DFT results

Task: estimate the r²SCAN result for a Ga atom (bonded to 4 O; 3.80 Å from the defect) at an O vacancy holding one H (charge -1; as H on metal; the missing O was bonded to 1 In and 2 Zn; nearest metals Zn at 1.2 Å, In at 1.8 Å, Zn at 2.0 Å, Zn at 3.2 Å and Zn at 3.3 Å) in amorphous multicomponent oxide with In, Ga and Zn cations in a mole ratio of 2:1:3 (remark: such values missed their lab check; a learned potential made the glass; it may ionize in a larger cell; metals trap two of the electrons, and in HSE06 such forms are almost never as stable as charge +1).
Answer: C_Q (e²qQ/h) of ⁷¹Ga -12.1 MHz and η_Q 0.61